DFT results

amorphous InGaZnO₄, H on metal at an O vacancy holding two H (charge 0); LAK on r²SCAN geometries (remark: such values missed their lab check, which had only other elements; a learned potential made the glass; some sites aren't minima in HSE06; some sites include a lasting rearrangement of the glass); size of the quadrupole coupling C_Q of ²H (mean over the 6 sites where it's bonded to 1 In and 1 Zn) 0.060 MHz; size of the quadrupole coupling C_Q of ²H (mean over the 5 sites where it's bonded to 2 Zn) 0.062 MHz